## NaNi12Zn2In25 (P2)
DFT (r2SCAN) results
heat of formation: -0.14 eV/atom

## CuInMo2O8 (P-1)
DFT (r2SCAN) results
heat of formation: -1.83 eV/atom

## Ba2YAlO5 (P2_1/m)
DFT (r2SCAN) results
heat of formation: -3.35 eV/atom

## KSbO3-type Bi3Ir3O11
DFT (r2SCAN) results
heat of formation: -1.10 eV/atom

## Zr3C2As2 (P-3m1)
DFT (r2SCAN) results
heat of formation: -0.81 eV/atom

## Ca3Ag8NiV16O48 (P4)
r2SCANh results
heat of formation: -2.25 eV/atom

## ZrW4Cu (P4/nmm)
DFT (r2SCAN) results
heat of formation: -0.02 eV/atom

## Sc5As4S2 (C2/m)
DFT (r2SCAN) results
heat of formation: -1.59 eV/atom